Computed values

At the hybrid DFT (HSE06) level, the (100) facet of tetragonal MnCoGa (I4mm) (4.4 Å film) (remark: doubtful: it includes the strain energy of another functional's geometry) shows a surface energy γ of 1.71 J m-2.

At the DFT (PBEsol) level, S substituting for P in RbK2P (Fm-3m) (1 in 8) (remark: doubtful) shows a substitution energy E_sub of -0.73 eV.

According to hybrid DFT (HSE06), substitutional Zn on the Cd site (Zn_Cd) in orthorhombic MgCd2O3 (Cmc2_1) (1 in 12) has a theoretical maximum gap around the Fermi energy of 2.322 eV and a theoretical energy gap between occupied and unoccupied states of 2.322 eV.

According to DD-RSH-CAM, Na2BaMgP2O8 (P-3) has a theoretical maximum gap around the Fermi energy of 9.580 eV and a theoretical energy gap between occupied and unoccupied states of 9.580 eV.

At the evGW0@r2SCAN level, substitutional Rh on the Zn site (Rh_Zn) in ZnTe (1 in 16) (remark: doubtful) shows a theoretical maximum gap around the Fermi energy of 1.111 eV. When undoped ZnTe (sphalerite, F-43m) is measured, the band gap is 2.25 eV (at Γ).

According to HISS+SOC, the (100) facet of orthorhombic Cd2HgSSe2 (Cmc2_1) (12.8 Å film) has an electron affinity of 4.30 eV.

According to DFT (PBEsol), a neutral O vacancy (next to 1 Sn and 3 Zn) in MgZn3Sn2O8 (Imm2) (28-atom cell, from the pure elements) has a formation energy E_f of 3.94 eV.

According to hybrid DFT (HSE06), triclinic Sn7SiGe8 (P1) has a theoretical energy gap between occupied and unoccupied states of 0.038 eV.

At the r2SCAN+SOC level, a neutral Pd monovacancy (v_Pd) in tetragonal V3PdCu (I4mm) (25-atom cell, from the pure elements) (remark: doubtful: it includes the strain energy of another functional's geometry) shows a formation energy E_f of 2.02 eV.

At the DFT (PBEsol) level, the (110) facet of tetragonal HoVO4 (I4_1/amd) (7.5 Å film) shows a surface energy γ of 0.62 J m-2.

According to DFT (PBEsol), orthorhombic Ir3Rh3TiAl (Fmmm) has an electronic density of states near the Fermi level (within about 0.4 eV) of 0.818 states/eV per atom, a G_VRH of 132.6 GPa, an aggregate Young's modulus Y (VRH) of 343.9 GPa, a maximum zone-centre vibrational frequency of the computational cell of 296.0 cm^-1, a ΔE_mix vs. Pmmm Ir3Rh3Al2 and Pmmm Ir3Rh3Ti2 of -11.19 meV per atom and a Poisson's ratio (Hill) of 0.297.

At the MACE-MPA-0+D3(BJ) (machine-learned potential) level, a sheet of Sb4S3Te3 (P2/m) (1 layer) shows a cleaving energy of 0.44 J m-2.

At the HSE12 level, the (100) facet of tetragonal Ag2CdGeS4 (I-42m) (8.4 Å film) shows an electron affinity of 5.07 eV.

According to DFT (PBEsol), substitutional As on the Ge site (As_Ge) in rhombohedral Mg2YCu2Ge2 (R-3m) (1 in 14) (remark: doubtful) has a substitution energy E_sub of 0.03 eV.

According to DFT (r2SCAN), the (010) facet of monoclinic Cu2CdIn2Se5 (Cm) (8.3 Å film) has a valence band maximum below the vacuum level of 5.05 eV.

According to PET-OMat-S (machine-learned potential), a neutral Se-on-Te antisite defect (Se_Te) (next to 4 Zn) in monoclinic BeZn3SeTe3 (Cm) (32-atom cell, from the pure elements) has a formation energy E_f of -0.55 eV.

At the r2SCAN+rVV10 level, substitutional As on the O site (As_O) in orthorhombic ZnAlNO (Pmc2_1) (1 in 8) shows a substitution energy E_sub of 7.57 eV.

At the PET-OMAD-S (machine-learned potential) level, a neutral Rh monovacancy (V_Rh) in tetragonal TiRh2Al (I4/mmm) (32-atom cell, from the pure elements) shows a formation energy E_f of 2.52 eV.

According to r2SCAN+rVV10, the (110) facet of orthorhombic CoPt2Ni (Pmm2) (8.6 Å film) (remark: doubtful: it includes the strain energy of another functional's geometry) has a surface energy γ of 2.13 J m-2.

At the DFT (r2SCAN) level, Se substituting for O (site 4 of 6) in Ta2GeO6 (Cc) (1 in 24) shows a substitution energy E_sub of 6.34 eV.

At the DFT (PBEsol) level, hexagonal Mg3Ir2RhGa3 (P-62m) (remark: doubtful) shows an electronic density of states near the Fermi level (within about 0.2 eV) of 0.375 states/eV per atom.

According to hybrid DFT (HSE06), a (101) thin film of MoSi2 (about 12 Å thick, with As for the outermost Si) has a WF of 4.75 eV.

According to GAM, substitutional Li on the Al site (Li_Al) in L21 TaCo2Al (1 in 8) has an electronic density of states near the Fermi level (within about 0.4 eV) of 0.423 states/eV per atom, an electron spin polarization in an energy window around E_F of 43.23 %, a total spin magnetic moment of the cell of 14 μ_B and a largest on-site spin moment of 1.038 μ_B.

According to PBEsol+DMFT, a neutral Ti vacancy in ZrTiNb2N4 (P3m1) (32-atom cell) has a largest lasting magnetic moment of any d shell in the paramagnetic regime of 0.074 μ_B and a largest instantaneous d-electron local moment of 1.573 μ_B.